First-principles data

Formula  Space group  Theory  Result
Pd<sub>2</sub>CuAu<sub>4</sub>  C2/m  r²SCAN  plasma frequency 6.33 eV; rms Fermi velocity 9.53 ×10⁵ m/s; resistivity times mean free path 12.0 ×10⁻¹⁶ Ω m²; lowest plasma frequency 5.60 eV; highest plasma frequency 6.69 eV; resistivity times mean free path along best axis 10.9 ×10⁻¹⁶ Ω m²
VFeIrPt  Pmmm  r²SCAN  shear modulus 137 GPa; Young's modulus 344 GPa; Poisson ratio 0.26; density 14.9 g/cm³; hydrostatic bulk modulus 238 GPa; universal anisotropy index 0.59
Ba2BiBr  R-3m  r2SCAN+rVV10  electrons per atom (filled shells, Ba 5p) 6.0; band centre from the valence band top (filled shells, Ba 5p) -13.52 eV; electrons per atom (filled shells, Bi 6s) 1.8; band centre from the valence band top (filled shells, Bi 6s) -9.05 eV; electrons per atom (filled shells, Bi 6p) 5.0; band centre from the valence band top (filled shells, Bi 6p) -0.54 eV
Tl<sub>3</sub>SnV<sub>2</sub>F<sub>9</sub>  P-3m1  HSE  sizes of the largest moments within atomic spheres (V) 2.25 μB
HgRu<sub>2</sub>O<sub>6</sub>  P-31m  r²SCAN  quadrupole coupling size (O) 4.11 MHz; highest NQR line (O) 1.21 MHz
Sc5Ni4Ge6  Immm  r²SCAN  mean Bader charge (Sc) 1.55 e; mean Bader charge (Ni) -0.48 e; mean Bader charge (Ge) -0.97 e
LaSn<sub>2</sub>Te<sub>4</sub>  Cmcm  r2SCAN+rVV10  plasma frequency 2.71 eV; rms Fermi velocity 4.56 ×10⁵ m/s; resistivity times mean free path 31.9 ×10⁻¹⁶ Ω m²; lowest plasma frequency 2.08 eV; highest plasma frequency 3.63 eV; resistivity times mean free path along best axis 18.7 ×10⁻¹⁶ Ω m²
Ca<sub>2</sub>RuCu<sub>3</sub>Ge<sub>4</sub>  P-4m2  r²SCAN  states at the Fermi level 0.49 per eV per atom
Rh2O3(II)-type diindium trioxide  -  r²SCAN  electrons per atom (filled shells, In 5s) 0.6; band centre from the valence band top (filled shells, In 5s) -4.44 eV; electrons per atom (filled shells, In 5p) 0.7; band centre from the valence band top (filled shells, In 5p) -2.73 eV; electrons per atom (filled shells, O 2p) 4.9; band centre from the valence band top (filled shells, O 2p) -1.80 eV
TiRhPdSn  I-4m2  r²SCAN  field gradient Vzz (Pd) 1.99 ×10²¹ V/m²; field gradient's asymmetry (Pd) 0.00; quadrupole coupling size (Pd) 31.7 MHz; highest NQR line (Pd) 9.52 MHz; field gradient Vzz (Sn) 6.64 ×10²¹ V/m²; field gradient's asymmetry (Sn) 0.00
Au₂In₄Pr  No. 62  r²SCAN  colour CIELAB (L*) 84; colour CIELAB (a*) 0.00; colour CIELAB (b*) -2; colour CIELAB (C*) 2
MgCr<sub>3</sub>(SO<sub>4</sub>)<sub>3</sub>(SeO<sub>4</sub>)<sub>3</sub>  P1  r2SCAN+U  shear modulus 35.7 GPa; Young's modulus 88.1 GPa; Poisson ratio 0.24; density 3.33 g/cm³; hydrostatic bulk modulus 55.1 GPa; universal anisotropy index 0.40